formula; space group; system; method; remark; theoretical band gap [eV]; experiment
YLiC; #216; -; HSE; -; 1.45; -
SnBePAs; #24; -; DD-RSH-CAM; -; 1.39; -
AgPd₂Sc; #123; -; LDA (VWN); -; 0.00; -
kesterite SnCu₂MgSe₄; -; -; PBEsol+D3(BJ); -; 0.00; -
YVO4; I41/amd; -; evGW0@r²SCAN; -; 5.64; band gap = 3.7 eV (phosphor host, Eu activated)
InCuAgMg; #216; -; SCAN; -; 0.00; -
Cd₃MgS₄; #156; -; vdW-DF-cx; -; 1.60; -
LiThNSe; R-3m; -; MGGAC; -; 2.26; -
GaCo₃Mg₂; #166; (0001) biaxial strain, ε = +2%; HSE; -; 0.00; -
TlCdAsCl6; P312; on the lattice of TlCdSbCl6; HSE; -; 3.96; -
SnAu₂Sr₂; #12; -; r²SCAN+D3(BJ); -; 0.00; -
MgCu₂GeS₂Te₂; #42; in the unit cell of Cu₂CdGeS₂Te₂; HSE; -; 1.02; -
Sr4Se2BrCl3; Cm; -; HSE; -; 4.46; -
InNiVBr6; P312; -; GGA-PBEsol; not the ground state; 0.00; -
Ga5AlN4Sb2; P3m1; -; HSE; -; 0.00; -
stannite CuZn2InS4; I-42m; +2.4% uniaxial strain along [110]; HSE; -; 2.01; -